Computed values

- UCo5Si3 (space group P4/mmm): r2SCAN (remark: doubtful: it relaxed to a cell whose proportions differ from the given one's by over 8%) density of states within about 0.2 eV of the Fermi energy 0.475 states/eV per atom, spin polarization P close to the Fermi level -2.84 %, largest atomic spin magnetic moment 2.148 μB
- InAgS (space group R-3m, rhombohedral): PET-OMat-S (machine-learned potential) bulk modulus K 32 GPa
- C6H5FN2 (space group P-1, triclinic): rVV10 calculated lowest direct bandgap 3.477 eV
- SrGa2O4 (space group Pnma): SevenNet-0 (machine-learned potential) bulk modulus K 153 GPa
- MnPtNi2 (space group P4/mmm, tetragonal): rMS-RPBEl (remark: doubtful: it includes the strain energy of another functional's geometry) ΔEf -0.33 eV atom⁻¹
- PtPdCdIn (space group Pmmm, orthorhombic): optPBE-vdW (remark: doubtful) avg. Fermi velocity vF 7.624 10⁵ m/s
- WOBr4 (tungsten tetrabromide oxide) (space group I4, tetragonal), -0.75% (001) biaxial strain: r²SCAN+rVV10 strain perpendicular to the (001) plane 0.201 %
- V2CrSi6 (space group C222, orthorhombic): PET-OMat-S (machine-learned potential) V/N 12.5 Å3/atom
- TiAl2 (space group Pmmn): LDA density of states within about 0.2 eV of the Fermi energy 0.733 states/eV per atom
- GaSe2 (space group P1, triclinic), uniaxial strain ∥ [100]: +2.4%: PBEsol V/N 24.3 Å3/atom
- LaGaWO6 (space group P312, trigonal): PET-OMat-S (machine-learned potential) lowest zone-center optical phonon frequency (negative if imaginary) 98.71 cm⁻¹
- La2Fe17 (space group R-3m, rhombohedral), -1% (0001) biaxial strain: r2SCAN density of states within about 0.4 eV of the Fermi energy 0.673 states/eV per atom, spin polarization P close to the Fermi level -54.72 %, largest atomic spin magnetic moment 2.714 μB